First-principles data

- Y3PtTeI2 [#160]: r2SCAN+rVV10 net magnetization 0.0 μB/atom